Calculated properties

NH2 on OCH3-functionalized α-cristobalite SiO2(101) (4.9 OCH3 per nm²), coverage 0.61 per nm², reacted: split into CH4N (with CH3 from the surface, unbound) and H (on O), 1 N-H bond opened / RPBE-D3//r²SCAN+rVV10 (remark: not checked against measurements; other products may be lower) / reactive adsorption energy from the gas (negative if exothermic) -1.04 eV
zinc-blende GaAs, B–vacancy defect pair (B_Ga–V_As), net spin moment: 1 μB for charge 0, 0 μB for charge -1, metastable defect configuration for charge 0 / r2SCAN meta-GGA (remark: the same atoms are lower as another defect; a lower electronic state was found; the pair isn't bound at some charges; one vibration describes it poorly; from an extrapolated curve; such barriers missed their lab check, and real ones can be far lower) / classical hole capture barrier at charge -1 from the configuration coordinate diagram 0.52 eV
H interstitial in 10:1:1 (In:Ga:Zn) amorphous In-Ga-Zn oxide, sample #3 (177 atoms), Fermi level at the CBM, relative to ½H2 / DD-PBE0 (remark: a learned potential made the glass; not checked against measurements; includes a lasting rearrangement of the glass) / ΔEf of OH adjacent to two trapped electrons at its lowest-energy site (q = -1) 0.39 eV
one Ta atom replacing an Si atom in the topmost plane of the tetragonal MoSi2(110) surface terminated by both Mo and Si / rev-vdW-DF2 (remark: this method missed its lab check on pure metals) / ΔE_sub (Ta from Ta(s), Si to Si(s)) 0.47 eV / ΔE_seg (this site minus the equivalent site at 4.5 Å depth) -1.66 eV
the reaction HCOOH* → HCOO* + H* on Rh(211) precovered with 1.7 (Cp) per nm², 1.78 nm² cell / optB88-vdW//rev-vdW-DF2 (remark: the same calculation in rev-vdW-DF2 missed its lab check on clean surfaces' barriers; the search may have missed a lower arrangement of the layer) / intrinsic activation energy of the surface step, from the adsorbed reactant 0.27 eV / reverse Ea relative to isolated adsorbed products 1.21 eV
TiAl (P4/mmm), interstitial He, another low site, He next to 2 Ti and 2 Al, 1.57 Å from the nearest ideal Ti site / PBEsol on rescaled r²SCAN geometries (remark: not checked against measurements; run without spin, though r2SCAN would give the crystal moments) / ZPE-uncorrected site energy measured from the r2SCAN-preferred helium site (coordination of 1 Ti and 4 Al) 0.05 eV
the gas-phase silylation Mo(N(CH3)2)4 + Si2H6 → Mo(N(CH3)2)3(SiH3) + SiH3N(CH3)2 / r²SCAN-D4//ωB97X-D3(BJ) (remark: not checked against measurements) / enthalpy barrier at 298 K with respect to the free reactants on the singlet potential energy surface 58.3 kJ/mol
nitrogen vacancy near the Si3N4/GaN(1-100) interface, 0.5 Å deep in GaN from interface 2, site coordinated by 3 Ga and 1 Si / TASK (remark: one site in one model; the same calculation in HSE06 missed its lab check) / (+1/0) charge transition level above the VBM of GaN 1.92 eV / (0/-1) charge transition level above the VBM of GaN 2.00 eV
β-Ga2O3, C–S defect pair (C_O–S_O), charge +1, spin 1/2, on the O site with 3 Ga at a mean 1.91 Å and the O site with 3 Ga at a mean 1.91 Å, about C1 symmetry, nucleus: Ga with 5 O at 1.92 to 2.02 Å, 2.64 Å from the atom with the most spin / r²SCAN on HSE06 geometries (remark: this charge is never the stable one; the isotropic part lacks core polarization; in a test radical the isotropic part was over 25% off the all-electron value) / Fermi contact term for ⁶⁹Ga 37.8 MHz / ⁶⁹Ga anisotropic hyperfine parameter b (A∥ = a + 2b) 7.19 MHz
zinc-blende GaP (F-43m), Mg on Ga's site next to a vacancy of P, charge +1, spin 1/2, about C3v symmetry, nucleus: P with 4 Ga at 2.36 to 2.37 Å, 5.78 Å from the atom with the most spin, mean of 3 alike / DD-PBE0 on HSE06 geometries (remark: this charge is never the stable one; the isotropic part lacks core polarization) / A_iso(³¹P) 8.40 MHz / b(³¹P) (A∥ = a + 2b) 2.94 MHz
Nb_3 on bare Si(100)-p(2×2) featuring buckled surface dimers, no passivation, most stable configuration found, no reaction with the surface / r²SCAN+rVV10 (remark: this method missed its lab check; may include a change of the surface itself; an atom lies within the surface; the intact adatom is only metastable; a much lower form may have been missed; rests on an intact structure that is metastable against reacting with the surface; the flat form isn't level) / Eb = [n E_adatom/slab − E_cluster/slab − (n − 1) E_slab]/n 0.19 eV / reaction energy for cluster(N) → cluster(N−1) + isolated adatom, all adsorbed 0.52 eV
wurtzite ZnO (P63mc), Re at the Zn position, charge +2, spin 3/2, about Cs symmetry, nucleus: Zn with 4 O at 1.92 to 2.09 Å, 3.06 Å from the atom with the most spin, mean of 2 alike / PBEsol on HSE06 geometries (remark: another electronic state than HSE06's; the isotropic part lacks core polarization) / isotropic part of the zinc-67 hyperfine coupling 12.1 MHz / ⁶⁷Zn anisotropic hyperfine constant b (A∥ = a + 2b) 0.21 MHz
threefold-coordinated Ge atom bonded to two Ge and one O, close to the Al2O3/Ge(001) interface, 0.9 Å into the Ge from interface 1, the upper (001) face of Ge against Al2O3, total charge 0, reaction: Ge• + H2 → Ge-H + H / HSE06 hybrid DFT (remark: one path at one site in one model; not checked against measurements) / reaction energy from isolated reactants to isolated products 1.43 eV
BCl3 adsorbed on the β-Si3N4(0001) surface bearing 6.0 Cl and 6.0 NH groups per nm², adsorbed as the whole molecule, 0.67 per square nanometre / RPBE-D3//r²SCAN+rVV10 (remark: not checked against measurements) / adsorption energy (negative if bound) -0.25 eV
alpha-Al2O3, Hf–vacancy defect pair (Hf_Al–V_O), charge -1, spin 1, about C1 symmetry, nucleus: Hf with 5 O at 2.09 to 2.40 Å, part of the defect and with the most spin / DD-PBE0 on HSE06 geometries (remark: the ground state is unsure) / site spin magnetisation (Voronoi-cell integration) 0.978 electrons
MoN (Pnma), dissolved Ca, chemical-potential range limited by precipitation of the pure elements or by vacancies forming spontaneously, without other compounds as competing phases / r2SCAN meta-GGA (remark: this method missed its lab check; the perfect host can distort, which makes this less sure; this route is in doubt) / equilibrium activation energy for diffusion by the Mo vacancy mechanism, relative to its most stable site (Mo-rich limit) 3.48 eV / activation energy for Mo-vacancy-mediated diffusion at equilibrium under N-rich conditions, referenced to the most stable site 2.45 eV
ZrHfO4 (Pc), N–Ta defect pair (N_O–Ta_Hf), polar orthorhombic, layer-by-layer Hf/Zr ordering on (001), defect charge -2, O site (nearest neighbors: 2 Hf at 2.13–2.25 Å, 2 Zr at 2.13–2.26 Å) / r2SCAN meta-GGA (remark: such values missed their lab check) / O 1s binding energy shift from the defect-free crystal in the initial-state approximation, for one atom 2.2 Å from the defect centre (lower value of 2 site types at this distance) -0.21 eV / initial-state O 1s core-level binding energy shift relative to the pristine crystal for an atom 2.2 Å from the defect center (higher value of 2 inequivalent site types at that distance) 0.00 eV / initial-state O 1s core-level binding energy shift relative to pristine bulk for an atom 2.7 Å from the defect center (3rd highest value among 3 inequivalent site types at that distance) -0.67 eV / initial-state O 1s core-level binding energy shift relative to the pristine crystal for an atom 2.7 Å from the defect center (2nd highest value among 3 inequivalent site types at that distance) -0.40 eV / O 1s binding energy shift from the defect-free crystal in the initial-state approximation, for one atom 2.7 Å from the defect centre (highest value of 3 site types at this distance) -0.18 eV / initial-state shift in O 1s core-electron binding energy (ΔCEBE) from its perfect-crystal value, for a single atom 3.0 Å from the defect center 0.08 eV
amorphous In-Ga-Zn oxide (In:Ga:Zn = 4:1:1), O atom (bonded to 2 In, 1 Ga and 1 Zn; 2.83 Å from the defect) at an O vacancy holding one H (charge +1; as H on metal; the missing O was bonded to 3 In; nearest metals In at 2.1 Å, In at 2.2 Å, In at 2.9 Å, In at 3.7 Å and In at 3.7 Å) / r2SCAN meta-GGA (remark: not checked against measurements; a learned potential made the glass; without the cell's charged background, about 0.2 eV higher per unit of positive charge; with the core hole its sign may differ) / O 1s binding energy shift in the initial-state approximation, relative to the O mean in the pristine film -0.21 eV / initial-state O 1s core-level shift (CLS) from the same atom's binding energy in the pristine structure -0.13 eV
elementary step SiF4* → SiF3* + F* on the Si-precovered (10.1 per nm²) Si-terminated PtSi(011) surface, axes b < a < c, cell cross-section 1.58 nm^2 / harmonic transition-state theory on RPBE//rev-vdW-DF2 (remark: the reactant is unbound in this method, so this means little) / log10 of the forward rate constant in s⁻¹ at 200 °C 0.6 / log10 of the forward rate constant in s⁻¹ at 300 °C 2.5 / log10 of the forward rate constant in s⁻¹ at 400 °C 3.9
SiO2 on Si(001), added O atom (bonded to 1 H at 0.96 Å and 1 Si at 1.62 Å with an angle of 118°; 2.7 Å into the amorphous SiO2 from the interface) at a Si dangling bond (backed by three O) with added OH (charge 0; 2.6 Å into the amorphous SiO2 from the interface) in a stack / HSE06 ΔSCF (remark: atoms' shifts narrowly missed their lab check; one small model of the interface) / O 1s binding energy shift relative to the average inside the defect-free amorphous SiO2 0.30 eV
Ge4Se3S (P-1), Br at the S position, ordered compound, μi set to the pure elements / HSE06 hybrid DFT (remark: not checked against measurements) / energy of defect formation with the Fermi level at the gap centre 0.45 eV / q minimizing the formation energy E_f(q) at EF = Eg/2 above the VBM 1 e / formation energy (charge +1, Fermi level at VBM) -0.29 eV
Al-P acid-hydrolysis TS2 of the AlP cluster model Al(OH)2(H2O)-PH2 with H3O⁺ in water, 3 further explicit waters, etchant at 1 mol/L, hydrolysis; at this point: Al-P breaks / ωB97M-V/SMD//B3LYP-D4 / Wiberg index of the scissile Al–P bond to the leaving group 0.28 / central Al atomic charge (IAO) 1.49 e / partial charge on the leaving phosphorus from intrinsic atomic orbital analysis 0.15 e
gaseous BMe2(CH2Ph), name: (benzyl)dimethylborane / PBE0-D3(BJ)//ωB97X-D3(BJ) / vertical ionization energy 8.38 eV / adiabatic IE 8.10 eV
OH⁻-induced Si–O bond scission in Si(CH3)(OH)2–OSiH3 (low-k OSG cluster model) in aqueous solution, 2 additional explicit water molecules, 1 M etchant, associative mechanism / DLPNO-CCSD(T)/CBS//B3LYP-D4 plus ωB97M-V/SMD solvation (remark: this method missed its lab check) / overall free-energy barrier ΔG‡ (25 °C, largest climb from the reactants or any earlier minimum) 58.5 kJ/mol / log10 of the reaction rate per bond in 1/s from the Eyring equation at 25 °C with 1 M etchant 2.5
the gas-phase ligand exchange SnH3Cl + SiH4 → SnH4 + SiH3Cl / PW6B95-D3(BJ)//ωB97X-D3(BJ) (remark: not checked against measurements) / enthalpy change of the reaction at 298 K -1.0 kJ/mol
Hf2Si2O5N2 with an amorphous structure, reaction Si-O + H2 → Si-H + H-O of one molecule with one Si-O bond, at one 1.63 Å bond picked for a low product, with the attacked Si bonded to 1 O and 3 N, and the leaving O to 1 Si and 2 Hf at angles of 123° and 126° to the bond / PBE0-D3(BJ) on r²SCAN+rVV10 geometries (remark: the same calculation in r2SCAN+rVV10 missed its lab check on reaction energies; a learned potential made the glass; other bonds change too; the search is unsure in glasses with a metal) / energy of reaction from the separated gas molecule and glass, negative when energetically favored 0.06 eV
GaSb (F-43m), recoiling Ga atom, 4-fold coordinated by Sb, 144 atoms in the cell, 0 K, knock-on direction ≈3° from [100] and 53° from an outward bond vector, Sb atom 4.7 Å ahead and 2.0 Å off that line, one run with recoil energy 13.1 eV / r²SCAN molecular dynamics / number of surviving Ga vacancies 0.00 / number of surviving Sb vacancies 0.00 / final count of defect atoms (interstitials + shifted atoms + antisites) 2 / number of atoms that replaced another atom of the same element 0.00 / final displacement of the primary knock-on atom 2.9 angstrom
Sr-Sn co-doped wurtzite GaN with 16.7% Sr and 16.7% Sn on the cation sites, zero external stress, random alloy modelled by one Ga32Sr8Sn8N48 SQS, no domain walls / DFT-LDA (remark: not checked against measurements; the gap is narrow, which makes responses unsure; linear only in small strains) / stiffness tensor element c11 239 GPa / stiffness tensor element c12 112 GPa / stiffness tensor element c13 95 GPa / stiffness tensor element c33 245 GPa / stiffness tensor element c44 59 GPa
cubic Y2O3 (Ia-3), Hf at the Y position, charge 0, spin 1/2, on the Y site with 6 O at a mean 2.28 Å, about C1 symmetry, nucleus: Y with 6 O at 2.24 to 2.38 Å, 3.81 Å from the atom with the most spin / HSE06 hybrid DFT (remark: hardly checked against measurements for such a metal; the orbital term is left out, and may be large; the isotropic part lacks core polarization) / ⁸⁹Y principal hyperfine coupling constant (smallest in magnitude) -18.7 MHz / intermediate-magnitude principal value of the ⁸⁹Y hyperfine tensor -19.8 MHz / ⁸⁹Y HFC principal value (largest in magnitude) -27.2 MHz
SiH3N(CH3)2 surface species on the silicon termination of C54-TiSi2(111) with N(CH3)2 preadsorbed at an areal density of 3.7 nm⁻², cell cross-section 1.36 nm^2 / r²SCAN+rVV10//rev-vdW-DF2 (remark: the same calculation in rev-vdW-DF2 missed its lab check on clean surfaces; an adsorbed state may be short-lived; it may split as it lands) / adsorption energy E_ads (negative = bound) -0.43 eV
amorphous In-Ga-Zn oxide (In:Ga:Zn = 3:1:1), O atom (bonded to 1 In, 1 Ga and 1 Zn at 1.87 to 2.13 Å), defect-free, quenched sample 7 / r2SCAN meta-GGA (remark: such values missed their lab check; a learned potential made the glass) / oxygen-17 quadrupolar coupling C_Q 4.27 MHz / asymmetry parameter of the nuclear quadrupole interaction 0.30
amorphous In-Zn oxide (In:Zn = 1:3), Zn atom (bonded to 4 O; 3.10 Å from the defect) at an O vacancy (charge +2; the missing O was bonded to 1 In and 3 Zn; nearest metals Zn at 2.2 Å, Zn at 2.4 Å, Zn at 2.4 Å, In at 2.6 Å and Zn at 3.1 Å) / HSE06 on r²SCAN geometries (remark: such values missed their lab check; a learned potential made the glass; the sign means little, as η is near 1) / electric quadrupole interaction constant C_Q(⁶⁷Zn) -21.4 MHz